Calculated properties

Q: What does PBEsol give for Cd2SeTe (R3m)?
A: The V/N is 31 A^3/atom.

Q: What does rev-vdW-DF2 give for MoTiSe<sub>3</sub>Te (P2<sub>1</sub>/m, monoclinic) (-1% [100] uniaxial strain)?
A: The calculated band-gap energy is 0.0 eV.

Task: estimate the rev-vdW-DF2 result for a sheet of GeBi<sub>2</sub>Se<sub>2</sub>Te<sub>2</sub>.
Answer: valence band maximum below the vacuum level 5.2 eV

Q: What does PBE give for Lu<sub>3</sub>V<sub>2</sub>MnGe<sub>6</sub> (Cmmm, orthorhombic)?
A: The net magnetic moment μ is 0.0 μB/atom.

Task: estimate the PBE result for AlB<sub>3</sub>N<sub>2</sub>P<sub>2</sub> (R3m, rhombohedral).
Answer: V/N 10 A^3/atom

Task: estimate the PBE result for Mg<sub>5</sub>HgSe<sub>2</sub>Te<sub>4</sub> (P3m1, trigonal).
Answer: E<sub>f</sub> -0.9 eV atom⁻¹

Q: What does LDA give for InGa4Sb5 (Imm2)?
A: The V/N is 29 A^3/atom.

Task: estimate the r2SCAN+D3(BJ) result for 6H-ZnS.
Answer: calculated lowest direct band-gap energy E<sub>dir</sub> 2.798 eV
As measured, it has a band gap of 3.84 eV (6H).

Task: estimate the rev-vdW-DF2 result for PdN<sub>6</sub>H<sub>12</sub>O<sub>4</sub> (C2/m, monoclinic) (ε<sub>biax</sub> = +3.6% in the (001) plane).
Answer: V/N 9 A^3/atom

Task: estimate the PBE result for SnSiO4 (Cmmm) (-3% biaxial strain in the (100) plane) (remark: without LO-TO splitting).
Answer: ω<sub>max</sub>(Γ) 864 cm-1

Task: estimate the PBEsol result for Cu<sub>2</sub>InAlO<sub>4</sub> (C2/m, monoclinic) (-0.5% [100] uniaxial strain).
Answer: unit-cell edge length a 11.45 Å, b-axis lattice constant 3.049 Å, unit-cell edge length c 5.411 Å, ρ 5.909 g/cc, nearest-neighbor distance averaged over all atoms 1.879 Å and shortest Al–neighbor distance in the first coordination shell 1.905 Å

Task: estimate the PBEsol result for Na3BiSe4 (I-43m).
Answer: E<sub>f</sub> -0.6 eV atom⁻¹